Computed values

formula & symmetry & system & functional & remark & defect–dislocation binding energy at midgap EF, q = -1 at the core and q = +1 in the bulk, positive for attraction [eV] \\
\hline
SiC & P63mc & Nb on Si's site at the C core of the basal 30° Shockley partial, 4H polytype, Burgers vector 1/3⟨1-100⟩, line along ⟨11-20⟩, glide plane (0001), core structure: glide set, with its core atoms paired along the line, one defect per 12.3 Å of line & dielectric-dependent r2SCAN hybrid on r2SCAN geometries & the same calculation in r2SCAN missed its lab check in Si; the core shifts or is rebuilt, so it depends on the defects' spacing & 1.27 \\